* (3-aminopropyl)triethoxysilane adsorbed on amorphous SiO2 with 4.1 OH per nm², 0.69 intact molecules per nm²: RPBE-D3//r2SCAN+rVV10 (remark: the same calculation in r2SCAN+rVV10 missed its lab check; one small patch, and a learned potential made the glass; the surface is metastable, as it has a lower form) binding energy to the surface (negative if bound) -1.73 eV